We ran DD-RSH-CAM on K on Sb's site in stibnite Sb2S3 (Pnma) (on the 4c site with 6 S neighbours at a mean 2.84 Å) (remark: a further charge may be stable) and found that its highest stable charge state is 0.00 e and its lowest stable defect charge state is -2 e.